Relaxed structures from a DFT study of the reaction GaH(g) → GaH* (adsorption of a growth species) on clean InN(0001)-2×2 with In adatoms

They can include metastable forms and reference structures, such as a clean host or a free molecule. Learned potentials proposed many of the starting structures, and made any amorphous part.

A slab (B3F9GaH10In51N48), relaxed in r2SCAN+rVV10 with the first 45 atoms held:
122
Lattice="12.2549 0 0 -6.1275 10.6131 0 0 0 27.5" pbc="T T F"
F 3.507 1.156 6
F 9.5 2.459 6
F -0.753 3.46 6
F -2.62 4.693 6
F 3.373 5.997 6
F 5.375 6.998 6
F 3.507 8.231 6
F -2.754 9.535 6
F -0.753 10.536 6
B 4.085 0 6.457
B -2.042 3.538 6.457
B 4.085 7.075 6.457
H 10.213 0 6.987
H 1.021 1.769 6.987
H 7.149 1.769 6.987
H 4.085 3.538 6.987
H 1.021 5.307 6.987
H 7.149 5.307 6.987
H -2.043 7.075 6.987
H -5.106 8.844 6.987
H 1.021 8.844 6.987
N 4.085 0 7.997
N 10.213 0 7.997
N 1.021 1.769 7.997
N 7.149 1.769 7.997
N -2.042 3.538 7.997
N 4.085 3.538 7.997
N 1.021 5.307 7.997
N 7.149 5.307 7.997
N -2.043 7.075 7.997
N 4.085 7.075 7.997
N -5.106 8.844 7.997
N 1.021 8.844 7.997
In 2.042 0 8.685
In 8.17 0 8.685
In -1.021 1.769 8.685
In 5.106 1.769 8.685
In 2.042 3.538 8.685
In 8.17 3.538 8.685
In -1.021 5.307 8.685
In 5.106 5.307 8.685
In -4.085 7.075 8.685
In 2.042 7.075 8.685
In -1.021 8.844 8.685
In 5.106 8.844 8.685
N -1.006 1.758 10.847
N 5.111 1.777 10.843
N 2.039 3.532 10.835
N 8.16 3.54 10.839
N -1.017 5.319 10.841
N 5.113 5.299 10.839
N -4.085 7.075 10.826
N 2.026 7.083 10.847
N 5.114 8.855 10.841
N 2.04 10.607 10.835
N 2.03 0.004 10.854
N -1.011 8.836 10.854
In 4.086 0.001 11.525
In 10.212 -0.001 11.547
In 7.151 1.77 11.546
In -2.041 3.538 11.514
In 4.085 3.541 11.546
In 1.02 5.306 11.547
In 4.085 7.077 11.513
In 1.023 1.772 11.588
In 7.151 5.31 11.555
In -2.05 7.073 11.556
In 1.023 8.847 11.588
In 7.15 8.837 11.556
N 4.087 0.004 13.696
N 7.152 1.775 13.696
N -2.04 3.54 13.664
N 4.088 3.544 13.696
N 1.025 5.298 13.7
N 7.154 5.315 13.702
N -2.066 7.066 13.708
N 4.085 7.079 13.664
N 7.152 8.819 13.708
N 4.076 10.612 13.7
N 1.027 1.778 13.773
N 1.027 8.854 13.773
In 8.184 0.045 14.436
In 5.113 1.78 14.39
In 11.194 1.775 14.395
In 8.182 3.548 14.393
In 2.074 3.572 14.436
In -1.023 5.299 14.403
In 5.109 5.322 14.392
In 2.068 7.044 14.395
In -1.055 8.829 14.384
In 5.101 8.839 14.403
In -4.081 10.576 14.384
In 8.161 7.06 14.479
N 5.117 1.787 16.529
N 8.199 3.539 16.523
N -1.008 5.302 16.507
N 5.093 5.333 16.522
N 5.095 8.854 16.507
N 8.17 0.059 16.637
N 11.204 1.753 16.576
N 2.094 3.567 16.638
N 2.043 7.042 16.576
N 8.158 7.054 16.641
N -1.055 8.83 16.578
N -4.08 10.577 16.578
In 1.018 1.776 16.967
In 1.029 8.845 16.967
In -2.044 10.61 17.248
In 10.202 3.533 17.337
In 4.086 7.065 17.338
In 7.162 1.852 17.378
In 4.151 3.591 17.378
In 7.132 5.278 17.368
In -2.055 7.058 17.422
In 7.14 8.824 17.421
In 10.221 -0.001 17.47
In 1.016 5.314 17.47
In 4.968 1.53 19.426
In -1.107 5.249 19.382
In 5.1 8.742 19.382
Ga 6.297 3.834 19.467
H 6.385 3.983 21.022

A slab (B3F9GaH10In51N48), relaxed in r2SCAN+rVV10 with the first 45 atoms held:
122
Lattice="12.2549 0 0 -6.1275 10.6131 0 0 0 27.5" pbc="T T F"
F 3.507 1.156 6
F 9.5 2.459 6
F -0.753 3.46 6
F -2.62 4.693 6
F 3.373 5.997 6
F 5.375 6.998 6
F 3.507 8.231 6
F -2.754 9.535 6
F -0.753 10.536 6
B 4.085 0 6.457
B -2.042 3.538 6.457
B 4.085 7.075 6.457
H 10.213 0 6.987
H 1.021 1.769 6.987
H 7.149 1.769 6.987
H 4.085 3.538 6.987
H 1.021 5.307 6.987
H 7.149 5.307 6.987
H -2.043 7.075 6.987
H -5.106 8.844 6.987
H 1.021 8.844 6.987
N 4.085 0 7.997
N 10.213 0 7.997
N 1.021 1.769 7.997
N 7.149 1.769 7.997
N -2.042 3.538 7.997
N 4.085 3.538 7.997
N 1.021 5.307 7.997
N 7.149 5.307 7.997
N -2.043 7.075 7.997
N 4.085 7.075 7.997
N -5.106 8.844 7.997
N 1.021 8.844 7.997
In 2.042 0 8.685
In 8.17 0 8.685
In -1.021 1.769 8.685
In 5.106 1.769 8.685
In 2.042 3.538 8.685
In 8.17 3.538 8.685
In -1.021 5.307 8.685
In 5.106 5.307 8.685
In -4.085 7.075 8.685
In 2.042 7.075 8.685
In -1.021 8.844 8.685
In 5.106 8.844 8.685
N 2.032 0.002 10.84
N -1.015 1.762 10.836
N 5.111 1.778 10.843
N 2.041 3.537 10.829
N -1.02 5.313 10.841
N 5.118 5.3 10.846
N 2.031 7.086 10.847
N 8.168 7.066 10.837
N -1.009 8.837 10.846
N 5.107 8.855 10.841
N 2.041 10.608 10.843
N 8.16 3.543 10.854
In 4.084 -0.001 11.52
In -2.036 3.532 11.53
In 4.083 3.54 11.547
In 1.02 5.309 11.541
In -2.04 7.077 11.547
In 4.087 7.076 11.521
In 7.147 8.844 11.54
In 10.22 0.008 11.556
In 1.017 1.769 11.556
In 7.147 1.77 11.551
In 7.145 5.306 11.586
In 1.019 8.844 11.588
N 4.079 0.002 13.678
N 10.23 0.016 13.708
N 1.015 1.771 13.703
N 7.146 1.767 13.713
N -2.022 3.523 13.69
N 4.074 3.536 13.697
N 1.019 5.307 13.683
N -2.039 7.081 13.7
N 4.09 7.07 13.682
N 7.146 8.841 13.684
N 7.142 5.307 13.772
N 1.015 8.846 13.773
In 8.204 0.02 14.395
In 5.089 1.766 14.39
In 2.029 3.54 14.406
In 8.207 3.518 14.383
In -1.019 5.305 14.403
In 5.06 5.299 14.425
In 2.063 7.041 14.396
In -4.068 7.108 14.402
In 5.106 8.841 14.401
In -1.066 8.857 14.426
In -4.093 10.612 14.391
In -1.004 1.772 14.474
N 5.081 1.767 16.529
N 2.024 3.561 16.535
N -1.03 5.321 16.508
N 5.095 8.832 16.507
N -4.095 10.59 16.52
N 8.201 0.021 16.588
N -0.995 1.772 16.637
N 8.203 3.515 16.577
N 5.055 5.276 16.626
N -4.058 7.088 16.584
N 2.075 7.058 16.578
N -1.07 8.874 16.629
In 7.142 5.306 16.968
In 1.018 8.836 16.969
In 7.151 1.77 17.242
In 1.023 5.304 17.332
In -5.105 8.852 17.305
In 4.01 0.026 17.381
In 10.238 0.011 17.433
In 1.053 1.765 17.376
In -2.02 3.534 17.434
In 4.006 3.51 17.377
In -2.044 7.072 17.469
In 4.085 7.076 17.477
In 5.382 1.78 19.419
In -0.934 5.269 19.386
In 5.2 8.886 19.381
Ga 2.724 1.752 19.467
H 2.544 1.75 21.021

A slab (B3F9GaH10In51N48), relaxed in r2SCAN+rVV10 with the first 45 atoms held:
122
Lattice="12.2549 0 0 -6.1275 10.6131 0 0 0 27.5" pbc="T T F"
F 3.507 1.156 6
F 9.5 2.459 6
F -0.753 3.46 6
F -2.62 4.693 6
F 3.373 5.997 6
F 5.375 6.998 6
F 3.507 8.231 6
F -2.754 9.535 6
F -0.753 10.536 6
B 4.085 0 6.457
B -2.042 3.538 6.457
B 4.085 7.075 6.457
H 10.213 0 6.987
H 1.021 1.769 6.987
H 7.149 1.769 6.987
H 4.085 3.538 6.987
H 1.021 5.307 6.987
H 7.149 5.307 6.987
H -2.043 7.075 6.987
H -5.106 8.844 6.987
H 1.021 8.844 6.987
N 4.085 0 7.997
N 10.213 0 7.997
N 1.021 1.769 7.997
N 7.149 1.769 7.997
N -2.042 3.538 7.997
N 4.085 3.538 7.997
N 1.021 5.307 7.997
N 7.149 5.307 7.997
N -2.043 7.075 7.997
N 4.085 7.075 7.997
N -5.106 8.844 7.997
N 1.021 8.844 7.997
In 2.042 0 8.685
In 8.17 0 8.685
In -1.021 1.769 8.685
In 5.106 1.769 8.685
In 2.042 3.538 8.685
In 8.17 3.538 8.685
In -1.021 5.307 8.685
In 5.106 5.307 8.685
In -4.085 7.075 8.685
In 2.042 7.075 8.685
In -1.021 8.844 8.685
In 5.106 8.844 8.685
N 2.033 0.002 10.839
N -1.014 1.761 10.839
N 5.111 1.781 10.841
N 2.042 3.537 10.826
N 8.153 3.545 10.847
N -1.013 5.317 10.841
N 8.167 7.069 10.835
N -1.006 8.834 10.847
N 5.111 8.852 10.843
N 2.039 10.608 10.836
N 5.117 5.298 10.854
N 2.03 7.08 10.854
In 4.087 0.001 11.514
In 10.213 0.003 11.546
In 7.148 1.768 11.547
In -2.043 3.539 11.514
In -2.042 7.075 11.547
In 4.086 7.077 11.525
In -5.104 8.846 11.546
In 1.023 1.772 11.555
In 4.078 3.536 11.556
In 1.023 5.299 11.556
In 7.15 5.309 11.588
In 1.023 8.847 11.588
N 4.088 0.002 13.664
N 10.216 0.006 13.696
N 1.026 1.777 13.702
N 7.151 1.76 13.7
N -2.042 3.541 13.664
N 4.062 3.529 13.709
N 1.025 5.282 13.708
N -2.051 7.074 13.699
N 4.088 7.08 13.696
N -5.102 8.85 13.696
N 7.154 5.316 13.773
N 1.026 8.853 13.774
In 2.054 0.01 14.392
In 8.201 0.035 14.435
In -1.018 1.784 14.392
In 5.104 1.762 14.403
In 8.195 3.506 14.395
In -1.026 5.301 14.403
In 5.072 5.292 14.384
In 2.048 7.038 14.384
In -4.07 7.119 14.434
In -1.061 8.85 14.396
In 5.113 8.855 14.389
In 2.033 3.522 14.477
N 2.072 0.002 16.523
N -1.035 1.795 16.522
N 5.119 1.764 16.508
N -1.032 5.315 16.507
N 5.117 8.863 16.529
N 8.219 0.029 16.636
N 2.03 3.517 16.639
N 8.17 3.503 16.577
N 5.072 5.294 16.579
N 2.048 7.039 16.579
N -4.084 7.132 16.635
N -1.051 8.828 16.577
In 7.156 5.307 16.967
In 1.017 8.85 16.967
In 10.212 3.526 17.338
In 4.084 7.073 17.255
In -2.053 10.608 17.34
In 10.276 0.052 17.375
In 1.005 1.741 17.367
In 4.072 3.521 17.419
In 1.013 5.287 17.42
In -5.091 8.925 17.374
In 7.142 1.774 17.472
In -2.034 7.074 17.472
In 5.016 1.715 19.384
In -1.026 5.2 19.382
In 4.982 8.616 19.419
Ga 0.174 0.316 19.476
H 0.254 0.456 21.034

A slab (B3F9GaH10In51N48), relaxed in r2SCAN+rVV10 with the first 45 atoms held:
122
Lattice="12.2549 0 0 -6.1275 10.6131 0 0 0 27.5" pbc="T T F"
F 3.507 1.156 6
F 9.5 2.459 6
F -0.753 3.46 6
F -2.62 4.693 6
F 3.373 5.997 6
F 5.375 6.998 6
F 3.507 8.231 6
F -2.754 9.535 6
F -0.753 10.536 6
B 4.085 0 6.457
B -2.042 3.538 6.457
B 4.085 7.075 6.457
H 10.213 0 6.987
H 1.021 1.769 6.987
H 7.149 1.769 6.987
H 4.085 3.538 6.987
H 1.021 5.307 6.987
H 7.149 5.307 6.987
H -2.043 7.075 6.987
H -5.106 8.844 6.987
H 1.021 8.844 6.987
N 4.085 0 7.997
N 10.213 0 7.997
N 1.021 1.769 7.997
N 7.149 1.769 7.997
N -2.042 3.538 7.997
N 4.085 3.538 7.997
N 1.021 5.307 7.997
N 7.149 5.307 7.997
N -2.043 7.075 7.997
N 4.085 7.075 7.997
N -5.106 8.844 7.997
N 1.021 8.844 7.997
In 2.042 0 8.685
In 8.17 0 8.685
In -1.021 1.769 8.685
In 5.106 1.769 8.685
In 2.042 3.538 8.685
In 8.17 3.538 8.685
In -1.021 5.307 8.685
In 5.106 5.307 8.685
In -4.085 7.075 8.685
In 2.042 7.075 8.685
In -1.021 8.844 8.685
In 5.106 8.844 8.685
N -1.001 1.769 10.845
N 5.101 1.773 10.839
N 2.043 3.533 10.84
N 8.16 3.555 10.845
N -1.013 5.321 10.844
N 2.037 7.067 10.838
N 8.165 7.074 10.841
N -1.025 8.836 10.838
N 5.112 8.842 10.84
N 2.041 10.611 10.831
N 2.029 0.006 10.856
N 5.119 5.299 10.856
In 10.225 0.001 11.524
In 7.143 1.78 11.525
In -2.04 3.543 11.515
In 4.08 7.074 11.535
In 1.013 8.83 11.532
In -2.042 10.608 11.535
In 1.026 1.773 11.593
In 4.088 3.536 11.554
In 1.024 5.305 11.558
In 7.15 5.313 11.593
In -2.045 7.078 11.559
In 7.145 8.846 11.554
N 10.228 0.001 13.667
N 7.141 1.783 13.666
N -2.04 3.541 13.675
N 4.096 3.526 13.713
N 1.028 5.302 13.711
N -2.05 7.08 13.712
N 4.069 7.075 13.704
N 1.007 8.819 13.674
N 7.133 8.848 13.714
N -2.034 10.599 13.704
N 1.03 1.781 13.781
N 7.155 5.319 13.781
In 2.037 10.605 14.3
In 5.119 1.754 14.411
In 11.196 1.773 14.397
In 8.193 3.506 14.397
In 2.075 3.573 14.437
In -1.023 5.305 14.407
In 5.075 5.309 14.405
In -4.071 7.121 14.436
In 2.025 7.08 14.432
In -1.009 8.833 14.432
In 5.087 8.848 14.41
In -4.067 10.587 14.406
N 2.035 10.599 16.388
N -1.024 5.303 16.516
N 5.15 1.741 16.553
N 11.198 1.782 16.588
N 8.199 3.511 16.588
N 2.123 3.556 16.636
N 5.082 5.297 16.605
N 2.006 7.071 16.592
N -4.11 7.153 16.637
N -1.007 8.813 16.593
N 5.06 8.868 16.552
N -4.081 10.586 16.606
In 1.016 1.786 16.974
In 7.167 5.309 16.974
In 10.113 0.041 17.307
In 7.234 1.701 17.311
In 4.031 7.062 17.296
In -2.028 10.561 17.303
In 1.028 5.299 17.392
In -2.051 7.078 17.388
In 1.04 8.876 17.374
In 4.161 3.508 17.485
In -2.034 3.553 17.474
In 7.085 8.895 17.484
In 5.22 1.529 19.411
In -0.961 5.414 19.398
In 4.843 8.819 19.411
Ga 1.898 10.315 19.466
H 2.012 10.54 21.013

A slab (B3F9GaH10In51N48), relaxed in r2SCAN+rVV10 with the first 45 atoms held:
122
Lattice="12.2549 0 0 -6.1275 10.6131 0 0 0 27.5" pbc="T T F"
F 3.507 1.156 6
F 9.5 2.459 6
F -0.753 3.46 6
F -2.62 4.693 6
F 3.373 5.997 6
F 5.375 6.998 6
F 3.507 8.231 6
F -2.754 9.535 6
F -0.753 10.536 6
B 4.085 0 6.457
B -2.042 3.538 6.457
B 4.085 7.075 6.457
H 10.213 0 6.987
H 1.021 1.769 6.987
H 7.149 1.769 6.987
H 4.085 3.538 6.987
H 1.021 5.307 6.987
H 7.149 5.307 6.987
H -2.043 7.075 6.987
H -5.106 8.844 6.987
H 1.021 8.844 6.987
N 4.085 0 7.997
N 10.213 0 7.997
N 1.021 1.769 7.997
N 7.149 1.769 7.997
N -2.042 3.538 7.997
N 4.085 3.538 7.997
N 1.021 5.307 7.997
N 7.149 5.307 7.997
N -2.043 7.075 7.997
N 4.085 7.075 7.997
N -5.106 8.844 7.997
N 1.021 8.844 7.997
In 2.042 0 8.685
In 8.17 0 8.685
In -1.021 1.769 8.685
In 5.106 1.769 8.685
In 2.042 3.538 8.685
In 8.17 3.538 8.685
In -1.021 5.307 8.685
In 5.106 5.307 8.685
In -4.085 7.075 8.685
In 2.042 7.075 8.685
In -1.021 8.844 8.685
In 5.106 8.844 8.685
N 8.167 0.001 10.839
N 5.113 1.774 10.839
N 2.036 3.527 10.838
N -1.021 5.315 10.839
N 5.123 5.3 10.848
N -4.083 7.074 10.839
N 2.028 7.087 10.848
N 5.113 8.857 10.838
N 2.031 0 10.85
N -1.015 1.759 10.85
N 8.164 3.54 10.85
N -1.015 8.84 10.85
In 4.084 0.005 11.526
In -2.037 3.54 11.526
In 4.089 3.534 11.532
In 1.016 5.308 11.532
In 4.088 7.081 11.506
In 1.016 1.758 11.577
In 7.145 1.773 11.551
In 7.16 5.306 11.576
In -2.037 7.075 11.551
In 7.145 8.842 11.552
In 1.016 8.853 11.576
In 4.085 10.609 11.552
N 4.082 0.018 13.694
N 7.136 1.779 13.71
N -2.025 3.545 13.694
N 4.088 3.532 13.682
N 1.015 5.306 13.682
N -2.028 7.07 13.71
N 4.091 7.086 13.666
N 7.137 8.831 13.711
N 4.08 10.596 13.712
N 1.009 1.748 13.76
N 7.173 5.307 13.757
N 1.009 8.866 13.757
In 5.086 5.312 14.349
In 2.057 7.061 14.35
In 8.179 0.04 14.411
In 5.098 1.78 14.439
In 11.19 1.76 14.404
In 8.204 3.508 14.403
In 2.052 3.554 14.355
In -1.007 5.305 14.439
In -4.054 7.103 14.411
In 5.098 8.83 14.441
In -1.063 8.86 14.403
In -4.071 10.571 14.404
N 2.04 3.534 16.513
N 5.106 5.312 16.51
N 2.048 7.078 16.511
N 8.151 0.067 16.604
N 11.178 1.724 16.602
N 5.078 1.821 16.583
N 8.241 3.516 16.598
N -0.962 5.308 16.583
N -4.017 7.093 16.604
N 5.081 8.8 16.588
N -1.076 8.895 16.599
N -4.096 10.542 16.601
In 1.01 1.748 16.914
In 7.168 5.304 16.921
In 1.009 8.859 16.922
In 4.04 0.038 17.444
In 7.146 1.83 17.438
In -1.988 3.517 17.443
In 4.053 3.596 17.371
In 1.088 5.308 17.372
In 4.055 7.023 17.391
In -1.989 7.104 17.438
In 7.151 8.781 17.434
In 4.03 10.584 17.432
Ga 3.056 5.293 19.387
In 5.123 1.758 19.495
In -1.042 5.316 19.496
In 5.129 8.884 19.486
H 3.061 5.297 20.945

A slab (B3F9GaH10In51N48), relaxed in r2SCAN+rVV10 with the first 45 atoms held:
122
Lattice="12.2549 0 0 -6.1275 10.6131 0 0 0 27.5" pbc="T T F"
F 3.507 1.156 6
F 9.5 2.459 6
F -0.753 3.46 6
F -2.62 4.693 6
F 3.373 5.997 6
F 5.375 6.998 6
F 3.507 8.231 6
F -2.754 9.535 6
F -0.753 10.536 6
B 4.085 0 6.457
B -2.042 3.538 6.457
B 4.085 7.075 6.457
H 10.213 0 6.987
H 1.021 1.769 6.987
H 7.149 1.769 6.987
H 4.085 3.538 6.987
H 1.021 5.307 6.987
H 7.149 5.307 6.987
H -2.043 7.075 6.987
H -5.106 8.844 6.987
H 1.021 8.844 6.987
N 4.085 0 7.997
N 10.213 0 7.997
N 1.021 1.769 7.997
N 7.149 1.769 7.997
N -2.042 3.538 7.997
N 4.085 3.538 7.997
N 1.021 5.307 7.997
N 7.149 5.307 7.997
N -2.043 7.075 7.997
N 4.085 7.075 7.997
N -5.106 8.844 7.997
N 1.021 8.844 7.997
In 2.042 0 8.685
In 8.17 0 8.685
In -1.021 1.769 8.685
In 5.106 1.769 8.685
In 2.042 3.538 8.685
In 8.17 3.538 8.685
In -1.021 5.307 8.685
In 5.106 5.307 8.685
In -4.085 7.075 8.685
In 2.042 7.075 8.685
In -1.021 8.844 8.685
In 5.106 8.844 8.685
N 2.025 0.006 10.849
N -1.009 1.761 10.85
N 5.11 1.777 10.843
N 2.034 3.531 10.834
N 8.161 3.547 10.839
N -1.017 5.317 10.842
N 5.12 5.303 10.84
N -4.085 7.075 10.832
N 2.029 7.081 10.85
N -1.006 8.832 10.849
N 5.113 8.853 10.842
N 2.04 10.603 10.834
In 7.157 1.772 11.535
In -2.043 3.54 11.52
In 4.083 3.547 11.535
In 1.02 5.306 11.548
In 4.087 7.076 11.52
In -2.046 10.607 11.511
In 4.085 10.612 11.548
In 1.021 1.77 11.591
In 7.151 5.311 11.571
In -2.045 7.075 11.555
In 1.023 8.844 11.591
In 7.149 8.841 11.555
N 7.164 1.776 13.679
N -2.046 3.543 13.676
N 4.083 3.554 13.679
N 1.023 5.297 13.7
N 7.154 5.316 13.733
N -2.053 7.071 13.707
N 4.091 7.075 13.676
N 7.15 8.833 13.707
N -2.049 10.602 13.671
N 4.076 10.61 13.7
N 1.023 1.774 13.779
N 1.025 8.848 13.779
In 5.109 1.773 14.341
In 8.182 0.041 14.426
In 11.188 1.774 14.399
In 8.18 3.534 14.408
In 2.072 3.569 14.426
In -1.023 5.301 14.412
In 5.098 5.314 14.407
In 2.07 7.039 14.399
In -1.057 8.839 14.4
In 5.102 8.84 14.413
In -4.072 10.58 14.401
In -4.079 7.086 14.452
N 5.107 1.77 16.453
N -1.015 5.303 16.513
N 5.1 8.848 16.513
N 8.165 0.048 16.625
N 11.185 1.764 16.581
N 8.176 3.513 16.569
N 2.086 3.557 16.625
N 5.083 5.3 16.568
N 2.063 7.031 16.581
N -4.074 7.095 16.627
N -1.058 8.847 16.604
N -4.063 10.582 16.604
In 1.001 1.77 16.958
In 1.032 8.828 16.958
In 7.148 5.305 17.151
In 4.114 0.05 17.276
In 10.21 -0.001 17.448
In 7.097 1.782 17.384
In 4.122 3.5 17.38
In 10.195 3.539 17.397
In 1.021 5.305 17.449
In -2.042 7.064 17.448
In 4.095 7.061 17.396
In 7.139 8.839 17.449
H 6.867 4.82 19.218
Ga 6.039 3.394 19.368
In -1.037 5.264 19.383
In 5.076 8.81 19.383
In 4.807 1.225 19.934
